Calculated properties

| compound | space group | system | functional | remark | result |
|---|---|---|---|---|---|
| acac/Rh(100) | - | 1.16 nm² cell, acac: acetylacetonate | RPBE//rev-vdW-DF2 | not checked against measurements; a forced packing, past saturation | adlayer formation energy per adsorbate at 5.2 nm⁻², from CH<sub>4</sub>(g), H<sub>2</sub>O(g) and H<sub>2</sub>(g) 8.08 eV |
| Zr substituting for Si near the interface of orthorhombic-phase Hf<sub>0.5</sub>Zr<sub>0.5</sub>O<sub>2</sub>(100) on amorphous SiO<sub>2</sub> | - | a-SiO<sub>2</sub> side, 1.5 Å from interface 1, site with 4 O nearest neighbors | DFT-HSE06 | one site in one model; this method missed its lab check | unrelaxed -1 → 0 transition level above the valence band of orthorhombic Hf<sub>0.5</sub>Zr<sub>0.5</sub>O<sub>2</sub> 4.35 eV; E<sub>rel</sub> (q: -1 → 0, after the vertical transition) 1.01 eV; mass-weighted distortion ΔQ (0/-1) 2.6 amu^½ Å |
| regular O atom near the interface of SiO2 on 4H-SiC(1-100) | - | 1.2 Å into the amorphous SiO2 from interface 2, total charge +1, reaction: H in a bond of the channel → H on the interface's O | HSE06 + transition-state theory with a kT/h prefactor | one path at one site in one model; the bonds that change differ from those named; not checked against measurements | log10 of the ZPE-corrected forward rate constant in s⁻¹ at 125 °C 3.7; log10 of the ZPE-corrected forward rate constant in s⁻¹ at 400 °C 7.7; log10 of the backward rate constant in s⁻¹, including ZPE correction, at 125 °C -10.7; log10 of the backward rate constant in s⁻¹, including ZPE correction, at 400 °C -0.8 |
| rearranged form of bare C54-TiSi2(001), after adsorbing 5.1 S per nm² | - | reaction H2S(g) → S(surface) + H2(g), 1.57 nm² cell | rev-vdW-DF2//r²SCAN+rVV10 | not checked against measurements; a rebuilt layer, which a real surface needn't reach | average ΔE of reaction over the coverage range from zero to the present coverage -1.96 eV |
| bare RuAl (110) substrate | - | Ni atom (bonded to 4 C, and to 2 Al and 2 Ru of the surface) of intact adsorbed NiCp2, 1.00 nm⁻² coverage | r²SCAN ΔSCF on r²SCAN+rVV10 geometries | its lab check passed, but had no case like this; partly dissociated, with a bond stretched by over 18%; its calibration, in a metal, may not carry over; less sure for a transition metal in a compound | Ni 2p3/2 BE (vs. E<sub>F</sub>, one-point calibration to experiment) 852.49 eV |
| α-cristobalite SiO2(101) with 4.9 NH2 per nm² | - | etch step (*O)SiF3 + HF(g) + H2O(g) → *OH + H2O(g) + SiF4(g) (HF breaking the last Si-O back bond, with H2O as the proton's relay; once the site has reacted with 2 HF), 1.63 nm² cell | HSE06-D3(BJ)//r²SCAN+rVV10 | r2SCAN+rVV10 missed its lab check on barriers; a higher saddle may lie on the way; a lower path may exist; a proton is already shared or passed in the adsorbed state; the saddle covers only a later part of the step; the surface is metastable, as it has a lower form | E<sub>act</sub> (adsorbed reactants → TS) 0.94 eV |
| Mg/Ti co-substituted wurtzite Al<sub>0.75</sub>Sc<sub>0.25</sub>N with cation-site fractions of 8.33% Mg and 8.33% Ti | - | zero pressure, single Al<sub>28</sub>Sc<sub>12</sub>Ti<sub>4</sub>Mg<sub>4</sub>N<sub>48</sub> SQS realization, lowest switching path found with all atoms free to move independently, 48 f.u. | HSE06 on r²SCAN+rVV10 geometries | - | calculated E<sub>g</sub> (at the transition state) 2.36 eV |
| MoSi<sub>2</sub> | P6<sub>2</sub>22, No. 180 | C40 type | DFT-r2SCAN | - | q<sub>Bader</sub>(Mo), 10-fold Si-coordinated site 0.14 e; net Bader atomic charge of Si, site with 5 Si plus 5 Mo nearest neighbors -0.07 e |
| CH<sub>3</sub>CH<sub>2</sub>OH(a) → CH<sub>2</sub>CH<sub>2</sub>OH(a) + H(a) on the Pt(111) facet | - | - | rev-vdW-DF2 | - | carbon-hydrogen distance in the activated complex (bond being broken) 1.47 Å; TS imaginary mode frequency with a frozen slab (absolute value) 907 cm^-1; net Bader charge on the adsorbate in the activated complex 0.21 e; zero-point energy contribution to the forward activation barrier -0.13 eV |
| InSb (F-43m) with Y on 3.12% of the In sites (4.5×10²⁰ cm⁻³) | - | periodic array of neutral dopants, at the undoped r2SCAN+rVV10 lattice, no spin-orbit coupling | LAK on r²SCAN geometries | not checked against measurements | number of free charge carriers in the host bands per impurity atom 0.00 |
| amorphous InGaZnO_x (In/Ga/Zn molar ratio 3/2/1) | - | O atom (bonded to 3 In and 1 Zn at 2.04 to 2.26 Å), melt-quench model no. 6, without defects | HSE06 on r²SCAN geometries | such values missed their lab check; a learned potential made the glass; the sign means little, as η is near 1 | ¹⁷O C_Q -2.00 MHz |
| Σ3 (441)//(225) asymmetric tilt boundary about [1-10] in body-centered cubic tantalum | - | - | PBEsol + Landauer transport | the same calculation in r2SCAN missed its lab check; may include another fault beside the boundary; a lower structure may exist; may depend on the cell's size | resistance-area product 1.10 fΩ m²; average probability that an electron coming from the (441) grain is reflected 65.9 %; average probability that an electron coming from the (225) grain is reflected 66.3 %; Landauer conductance divided by cross-sectional area 0.6003 ×10¹⁵ S/m² |
| thermal ALD of Ni2Si on Ni-terminated δ-Ni2Si(100) (axes b < a < c) from Ni(Me-amd)2, then Si2H6 | - | doses: 10 Pa for 2 s then 100 Pa for 10 s, with 5 s purges, Me-amd: N,N'-dimethylacetamidinate | a mean-field microkinetic model on r²SCAN+rVV10//rev-vdW-DF2 (worse than guessing on published processes) | this model missed its lab check; growth from the precursor alone may be false; the precursor already loosens a ligand as it lands; the model has no sink for the precursor's carbon, so any that stays limits growth; saturation is unsure, as dense layers rebuild the surface; unlimited, CVD-like growth from an endless supply of gas, off the film's composition; not yet steady | net Ni GPC at 100 °C 12 atoms/nm² |
| the reaction Al(C2H5)2(Cp)* → Al(C2H5)2* + (Cp)* on Al-terminated D023-ZrAl3(110) | - | - | harmonic transition-state theory on r²SCAN+rVV10//rev-vdW-DF2 | the same calculation in rev-vdW-DF2 missed its lab check on barriers; a reactant or product has no intact minimum | log10 k<sub>fwd</sub> (s⁻¹) at 200 °C 6.9; log10 k<sub>fwd</sub> (s⁻¹) at 300 °C 8.0; log10 k<sub>fwd</sub> (s⁻¹) at 400 °C 8.8; log10 of the reaction probability per gas-surface collision at 300 °C 0.0 |
| Al_Zr defect near the interface between amorphous ZrO<sub>2</sub> and the amorphous Al<sub>2</sub>O<sub>3</sub> beneath it | - | a-ZrO<sub>2</sub> side, 1.3 Å from interface 1, site with 7 O nearest neighbors | TASK | one site in one model; involves a charge at which the stack's own anions bond to each other; not converged with the cell's size; the same calculation in HSE06 missed its lab check | U_eff = E(q+1) + E(q−1) − 2E(q) at q = +1 1.12 eV; U_eff = E(q+1) + E(q−1) − 2E(q) at q = 0 -1.46 eV |
| CH<sub>3</sub>CH<sub>2</sub>OH* on PF<sub>3</sub>-precovered Ru(0001), 2.9 PF<sub>3</sub> nm⁻² | - | slab area 1.02 × 10⁻¹⁴ cm² per cell | rev-vdW-DF2 | - | Bader charge on the adsorbate (net) 0.08 e; Δφ on adsorption -0.63 eV; highest unscaled harmonic adsorbate frequency ω<sub>max</sub> 3566 cm^-1 |
| indium gallium oxide (amorphous, 1 In per 1 Ga) | - | O atom (bonded to 1 In and 2 Ga; 3.35 Å from the defect) at an O vacancy (charge +2; the missing O was bonded to 3 Ga; nearest metals Ga at 2.0 Å, Ga at 2.2 Å, Ga at 2.3 Å, Ga at 3.2 Å and In at 3.5 Å) | DFT-r2SCAN | not checked against measurements; a learned potential made the glass; without the cell's charged background, about 0.2 eV higher per unit of positive charge; with the core hole its sign may differ | O 1s XPS binding energy shift (initial-state approximation) referenced to the mean of all O sites in the defect-free film 0.28 eV; initial-state chemical shift of the O 1s XPS binding energy from the same atom's defect-free value 0.18 eV |
| reaction Ir(EtCp)(CO)2* → Ir(cyclo[C(CHCH3)CHCHCHCH])(CO)2* + H* on Ir(111) precovered with 5.6 CO per nm² | - | slab area 1.61 × 10⁻¹⁴ cm² per cell | harmonic transition-state theory on RPBE//rev-vdW-DF2 | any barrier to entering the layer is left out; may be too fast, as any rise to the separated fragments isn't counted | log10(reaction probability per collision from the gas) at 300 °C, site blocking by the layer ignored -21.3 |
| B–O bond cleavage in BF<sub>2</sub>-OSi(OH)<sub>3</sub> (a borosilicate glass cluster model) by H<sub>2</sub>PO<sub>4</sub>⁻ in aqueous solution | - | 3 additional explicit H₂O, etchant at 1 mol L⁻¹, associative reaction path | ωB97M-V/C-PCM//B3LYP-D4 | this method missed its lab check; no saddle was found, so a constrained structure stands in for it | ΔG of TS1 for B-O bond formation at 25 °C with respect to the separate reactants 4.4 kJ mol⁻¹; ΔG(TS2, B–O cleavage + 2 H transfers) vs. separated reactants at 25 °C 6.9 kJ mol⁻¹ |
| heavily tellurium-doped AlN (P63mc, 2.78% of the nitrogen replaced, 1.3×10²¹ dopant atoms/cm³) | - | periodic neutral dopants, r2SCAN lattice of the undoped material, dopant site symmetry m, SOC not included | DFT-r2SCAN | not checked against measurements | shift of the conduction band minimum on doping, referenced to the host atomic cores -0.048 eV; unfolded spectral weight of the conduction band minimum 65 %; Te character at the bottom of the conduction band 0.8 %; conduction-band-edge spin splitting ΔE<sub>c</sub> (minority − majority) -0.119 eV |
| hexagonal GaN | - | phosphorus-calcium pair (P<sub>N</sub>–Ca<sub>Ga</sub>), net magnetization 0 μB (q = +3), 1 μB (q = +2), metastable geometry for q = +3 | HISS | it has rearranged away from the named sites; one charge is never the lowest (negative U); the same atoms are lower as another defect | total mass-weighted distortion ΔQ (+3/+2) 2.15 amu^½ Å; maximum ionic displacement between the +3 and +2 charge states 0.14 Å |
| zinc-blende GaAs | F-43m, No. 216 | interstitial copper atom, charge state +1 | PBEsol (partly with r²SCAN force constants) + T-matrix | not checked against measurements; the defect's scattering is probably a little low; a charged defect's resonance can depend on the cell's size; rough, as an atom is too loosely held to be harmonic; rough, as it relaxed to another structure than r2SCAN's; that move may be an artifact of one k-point | ν<sub>res</sub>, lowest resonant scattering frequency of phonons, sharp or broad, from phase shifts 1.2 THz |
| bare (-111) surface of the monoclinic polymorph of HfO<sub>2</sub> | - | ordered monolayer of the carboxylic acid C7HF5O2 (R-COOH → RCOO* + H*, R = pentafluorophenyl, H* on a surface anion), molecules packed at 2.29 per nm², 1 to a cell | BEEF-vdW on rev-vdW-DF2 geometries | this kind of calculation missed its lab check; such changes were mostly too negative | coating-induced work function change Δφ from the vacuum level shift under flat-band conditions -0.47 eV |
| RuSi | Pm-3m, No. 221 | stretched along [111] with all other stress components relaxed to a constant 4 GPa hydrostatic pressure, stress and strain in excess of their hydrostatic values | DFT-r2SCAN | not checked against measurements; approximate; only a few wavevectors were tested | critical true stress σ<sub>c</sub> (phonon instability occurs first) 16.3 GPa; tensile ε<sub>eng</sub> at instability onset 8.4 % |
| SiC | P6<sub>3</sub>mc, No. 186 | C_Si at a 30° Si-core Shockley partial on the (0001) basal plane, 4H polytype, Burgers vector 1/3⟨1-100⟩, line along ⟨11-20⟩, glide plane (0001), core structure: glide set, with its core atoms paired along the line, one defect per 12.3 Å of line | DFT-r2SCAN | this method missed its lab check in Si | binding energy to the dislocation (positive = attractive) at a Fermi level 0.44 eV above the VBM 2.00 eV; binding energy to the dislocation (positive = attractive) at a Fermi level 2.44 eV above the VBM 1.64 eV |
| Zn in place of one Ti atom 0.8 Å below the Si/Ti-terminated TiSi(210) surface | - | axes b < c < a | rev-vdW-DF2 | this method missed its lab check on pure metals | substitution energy of Zn for Ti relative to bulk Zn and bulk Ti 2.01 eV; energy of segregation from the corresponding site 5.1 Å deep to this site (negative if favorable) -1.13 eV |
| amorphous InGaZnO_x (In/Ga/Zn molar ratio 5/1/6) | - | In atom (with a share of the trapped electrons; neighbours O at 2.14, 2.20, 2.24 and 2.36 Å; H at 2.03 Å; nearest metal In at 2.89 Å; 1.85 Å from the defect) at an O vacancy with one H 2.6 Å away (charge -1; as H on metal; the missing O was bonded to 2 In and 2 Zn; the metals nearest to the vacant site are In at 1.6 Å, In at 1.9 Å, Zn at 2.6 Å, Zn at 2.7 Å and Zn at 2.9 Å) | DFT-r2SCAN | not checked against measurements; a learned potential made the glass; it may ionize in a larger cell; metals trap two of the electrons, and in HSE06 such forms are almost never as stable as charge +1; without the cell's charged background, about 0.2 eV higher per unit of positive charge; with the core hole its sign may differ | In 1s XPS binding energy shift (initial-state approximation) referenced to the mean of all In sites in the defect-free film 0.25 eV; initial-state chemical shift of the In 1s XPS binding energy from the same atom's defect-free value 0.09 eV |
| cation–anion codoped Pca2₁ ZrO<sub>2</sub> (La on 3.12% of cation sites, Cl on 1.56% of anion sites) | - | no applied stress, one quasirandom Zr<sub>31</sub>LaO<sub>63</sub>Cl supercell, single-domain homogeneous reversal, Pbcm-mediated, O crossing from one side of the cation planes to the other | DFT-r2SCAN | not checked against measurements | ferroelectric switching energy barrier 138.3 meV per formula unit; total energy change on polarization reversal with the dopant configuration frozen 18.6 meV per formula unit; P<sub>s</sub> = ΔP/2 along the c axis 65.3 μC/cm² |
| monoclinic Ga<sub>2</sub>O<sub>3</sub> | - | zinc-fluorine pair (Zn<sub>Ga</sub>–F<sub>O</sub>), charge +1, spin 1/2, on the Ga site with 4 O at a mean 1.84 Å and the O site with 3 Ga at a mean 1.91 Å, about C1 symmetry, nucleus: Zn with 3 O at 1.86 to 1.96 Å and 1 F at 2.02 Å, part of the defect, 1.96 Å from the atom with the most spin | r²SCAN on HSE06 geometries | the sign means little, as η is near 1 | zinc-67 nuclear quadrupole coupling constant (NQCC) 31.3 MHz |
| gas-phase dissociation Mg(NMe2)2⁺ → Mg(NMe2) + NMe2⁺ (rearranged) | - | - | ωB97M-V//ωB97X-D3(BJ) | not checked against measurements | dissociation energy at 0 K 1.45 eV |
| pristine rutile SnO<sub>2</sub>(110) | - | ligand transfer O* + PF5 → O-PF4* + F*, which hands F to a top Sn atom (originally bonded to 5 O), periodic surface cell, 1.29 nm² in area | r²SCAN+rVV10 | sensitive to the slab's thickness; the saddle may be that of another motion | Bader charge of the reacting Sn atom at the transition state 2.65 e; Bader charge of the reacting O atom at the transition state -1.43 e; Bader charge of the reacting P atom at the transition state 3.99 e; Bader charge of the reacting F atom at the transition state -0.74 e |
| α-Al2O3 | R-3c | Ge on Al's site next to Ge on Al's site, charge 0, atom: O with 2 Al at 1.83 to 1.87 Å and 1 Ge at 1.91 Å, 1.9 Å from the defect | r²SCAN ΔSCF | such values missed their lab check | O 1s core-level shift relative to the perfect crystal -0.35 eV; initial-state term of ΔE<sub>B</sub>(O 1s) (defective minus perfect crystal) 0.17 eV; ΔE<sub>B</sub>(O 1s) due to final-state effects (vs. the pristine host) -0.52 eV |